PBE run on GaAlNAs (Pmm2, No. 25) finished: unit-cell parameter a = 3.546 Å, cell length b = 3.669 Å, c = 5.088 Å
PBEsol run on antifluorite rubidium sulphide, I_S defect, 25% I doping finished: unit-cell parameter a = 7.954 Å, average distance from the dopant site to its 8 nearest neighbors = 3.689 Å, per-atom volume change ΔV/V0 = 11.70 %
r2SCAN run on Ba2ZrTaO6 (Cmmm), Sr substituting for Ba, 1 in 6 finished: unit-cell parameter a = 5.855 Å, cell length b = 5.858 Å, c = 8.289 Å, average distance from the dopant site to its 12 nearest neighbors = 2.904 Å, per-atom volume change ΔV/V0 = -0.686 %
PBEsol run on CaLi₂ (I4₁/amd, No. 141) finished: unit-cell parameter a = 6.136 Å, c = 8.676 Å
r2SCAN run on MoSi₄C₅ (P3m1, No. 156) finished: unit-cell parameter a = 3.094 Å, c = 13.11 Å
PBEsol run on Mg₂Cd₃Zn₃O₈ (P3m1, No. 156) finished: unit-cell parameter a = 3.354 Å, c = 22.04 Å
PBEsol run on GeBiTe₂ (P2/m, No. 10) finished: unit-cell parameter a = 4.529 Å, cell length b = 4.245 Å, c = 6.182 Å, volumetric mass density = 7.555 g cm⁻³, average nearest-neighbor distance = 3.091 Å, ∠(a, c) of the conventional cell = 96.95 degrees
PBEsol run on LiCa2Tl (Fm-3m), Ge substituting for Tl, 1 in 8 finished: unit-cell parameter a = 7.567 Å, average distance from the dopant site to its 8 nearest neighbors = 3.210 Å, per-atom volume change ΔV/V0 = -1.753 %
r2SCAN run on titanium monohydride (TiH) (Fm-3m, No. 225) finished: unit-cell parameter a = 4.179 Å
r2SCAN run on rock salt yttrium mononitride (Fm-3m, No. 225), Zr_Y defect, 12.5% Zr doping finished: unit-cell parameter a = 4.847 Å, average distance from the dopant site to its 6 nearest neighbors = 2.344 Å, per-atom volume change ΔV/V0 = -3.020 %
PBE+D3(BJ) run on Hf₂ZrS₃Se₃ (Cm, No. 8) finished: unit-cell parameter a = 13.49 Å, cell length b = 3.671 Å, c = 8.639 Å, volumetric mass density = 6.268 g cm⁻³, average nearest-neighbor distance = 2.582 Å, ∠(a, c) of the conventional cell = 104.7 degrees
PBE run on Ge (P43212) finished: unit-cell parameter a = 6.019 Å, c = 7.104 Å [experiment: a = 5.93, c = 6.98 Å (γ, tP12, metastable, decompressed from β-Ge)]
PBEsol run on GaIn3As4 (Pmm2) finished: unit-cell parameter a = 4.223 Å, cell length b = 8.476 Å, c = 5.987 Å, volumetric mass density = 5.532 g cm⁻³, average nearest-neighbor distance = 2.548 Å, average distance from As to its 4 nearest neighbors = 2.593 Å
PBEsol run on In5P2As3 (R3m) finished: unit-cell parameter a = 4.244 Å, c = 51.98 Å, volumetric mass density = 5.288 g cm⁻³, average nearest-neighbor distance = 2.585 Å, shortest interatomic distance d_min = 2.547 Å
PBE run on Al₆C₃N₂ (R-3m, No. 166) finished: unit-cell parameter a = 3.277 Å, c = 40.55 Å [experiment: a = 3.248, c = 40.03 Å (X-ray diffraction)]
PBEsol run on KLaO₂ (R-3m, No. 166), Zr_La defect, 14.3% Zr doping finished: unit-cell parameter a = 3.621 Å, c = 18.48 Å, average distance from the dopant site to its 6 nearest neighbors = 2.162 Å, per-atom volume change ΔV/V0 = -3.816 %
PBEsol run on NbN, (11-20) film, about 9 Å thick finished: unit-cell parameter a = 2.855 Å, cell length b = 5.081 Å, average nearest-neighbor distance = 2.142 Å, thickness d from the bottommost to the topmost atom = 7.159 Å
PBEsol run on Ga3Al4P2As5 (Cm), Sn substituting for Al (site 1 of 4), 12.5% Sn finished: unit-cell parameter a = 17.34 Å, cell length b = 4.014 Å, c = 9.762 Å, average distance from the dopant site to its 4 nearest neighbors = 2.638 Å, per-atom volume change ΔV/V0 = 1.901 %
LDA run on HfTiO4 (I-4m2) finished: unit-cell parameter a = 3.854 Å, c = 9.965 Å, volumetric mass density = 6.515 g cm⁻³, average nearest-neighbor distance = 1.963 Å, shortest interatomic distance d_min = 1.952 Å [experiment: HfTiO4 (Pbcn): density = 7.21 g/cm³]
PBE+D3(BJ) run on InGa₃Se₃S (P3m1, No. 156), Sb_Se defect (site 3 of 3), 1 out of 12 finished: unit-cell parameter a = 3.832 Å, c = 15.62 Å, average distance from the dopant site to its 3 nearest neighbors = 2.582 Å, per-atom volume change ΔV/V0 = 0.371 %
PBEsol run on HgFeAl₄S₈ (F-43m, No. 216) finished: unit-cell parameter a = 10.11 Å
PBEsol run on SiSn (P3m1, No. 156), As_Sn defect (site 4 of 6), 1 out of 18 finished: unit-cell parameter a = 4.195 Å, c = 20.90 Å, average distance from the dopant site to its 4 nearest neighbors = 2.540 Å, per-atom volume change ΔV/V0 = -0.992 %
PBEsol run on Ba₂ZrTiO₆ (P4mm, No. 99), Ta_Ti defect, 1 out of 4 finished: unit-cell parameter a = 5.785 Å, c = 4.142 Å, average distance from the dopant site to its 5 nearest neighbors = 1.992 Å, per-atom volume change ΔV/V0 = 0.401 %
PBE run on Ge2SiC (Pmm2) finished: unit-cell parameter a = 3.184 Å, cell length b = 3.828 Å, c = 5.385 Å